Simulation summary

VASP (PBE+U) gives a 800 nm Ga14In22N36 layer (doping level 4E17/cm³) containing Ca impurities a level above the valence edge of 0.4379 eV, a log10 of the SRH lifetime of -9.30 s, an open-circuit voltage of 0.914 V, a solar efficiency of 5.79 % and a log10 of the dark current of -15.5 A/cm².